a shorted capacitor of polar (Pca21) Hf0.5Zr0.5O2 (001) between Co-ended CoSi2(001) electrodes, 8 cation planes thick, ordered alloy, fluorite-type CoSi2 strained to fit the film, abrupt single-domain model, polarization counted from cubic fluorite, polarized from bottom to top, with one O vacancy in the outermost layer at the top interface, one per 53 Å², neutral cell; r2SCAN+rVV10 (remark: not checked against measurements; the electrode is strained by up to 5.1%); shortest vacancy–Zr distance after geometry optimization: 1.96 angstrom; shortest vacancy–O distance after geometry optimization: 2.38 angstrom; shortest vacancy–Hf distance after geometry optimization: 2.09 angstrom; shortest vacancy–Co distance after geometry optimization: 1.73 angstrom
short-circuited Mo(110)/Pca2_1-Hf0.5Zr0.5O2(001)/Mo(110) heterostructure, 8 cation planes thick, ordered alloy, bcc Mo strained to fit the film, abrupt single-domain model, polarization counted from cubic fluorite, polarized from bottom to top, with one O vacancy between cation planes 4 and 5 from the bottom, on a site that is fourfold in the bulk, one per 79 Å², neutral cell; r2SCAN+rVV10 (remark: not checked against measurements); shortest vacancy–Zr distance after geometry optimization: 2.11 angstrom; shortest vacancy–O distance after geometry optimization: 2.45 angstrom; shortest vacancy–Hf distance after geometry optimization: 2.21 angstrom
a shorted capacitor of polar (Pca21) Hf0.5Zr0.5O2 (001) between Ti-ended TiN(111) electrodes, 8 cation planes thick, ordered alloy, rock-salt TiN strained to fit the film, abrupt single-domain model, polarization counted from cubic fluorite, polarized from bottom to top, with one O vacancy between cation planes 3 and 4 from the bottom, on a site that is threefold in the bulk, one per 79 Å², neutral cell; r2SCAN+rVV10 (remark: not checked against measurements; the film became distorted at an interface); shortest vacancy–Zr distance after geometry optimization: 1.98 angstrom; shortest vacancy–O distance after geometry optimization: 2.43 angstrom; shortest vacancy–Hf distance after geometry optimization: 2.16 angstrom
polar orthorhombic Hf0.5Zr0.5O2(111) thin film (space group Pca2_1) with platinum (111) top and bottom electrodes shorted together, 6 cation planes thick, ordered alloy, fcc Pt strained to fit the film, abrupt single-domain model, polarization counted from cubic fluorite, polarized from bottom to top, with one O vacancy just under cation plane 2 from the bottom (by its place in the cubic fluorite), on a site that is threefold in the bulk, one per 45 Å², neutral cell; r2SCAN+rVV10 (remark: not checked against measurements; an electrode reconstructed; the defect is spread over several sites); shortest vacancy–Zr distance after geometry optimization: 2.53 angstrom; shortest vacancy–O distance after geometry optimization: 1.63 angstrom; shortest vacancy–Hf distance after geometry optimization: 2.02 angstrom
a shorted capacitor of polar (Pca21) Hf0.5Zr0.5O2 (111) between Rh(111) electrodes, 6 cation planes thick, ordered alloy, fcc Rh strained to fit the film, abrupt single-domain model, polarization counted from cubic fluorite, polarized from bottom to top, with one O vacancy just above cation plane 5 from the bottom (by its place in the cubic fluorite), on a site that is fourfold in the bulk, one per 45 Å², neutral cell; r2SCAN+rVV10 (remark: not checked against measurements); shortest vacancy–Zr distance after geometry optimization: 2.36 angstrom; shortest vacancy–O distance after geometry optimization: 2.21 angstrom; shortest vacancy–Hf distance after geometry optimization: 2.29 angstrom
a shorted capacitor of polar (Pca21) Hf0.5Zr0.5O2 (001) between RuAl(110) electrodes, 8 cation planes thick, ordered alloy, CsCl-type RuAl strained to fit the film, abrupt single-domain model, polarization counted from cubic fluorite, polarized from bottom to top, with one O vacancy in the outermost layer at the top interface, one per 79 Å², neutral cell; r2SCAN+rVV10 (remark: not checked against measurements); shortest vacancy–Zr distance after geometry optimization: 2.39 angstrom; shortest vacancy–Ru distance after geometry optimization: 2.42 angstrom; shortest vacancy–O distance after geometry optimization: 2.11 angstrom; shortest vacancy–Hf distance after geometry optimization: 2.16 angstrom; shortest vacancy–Al distance after geometry optimization: 1.74 angstrom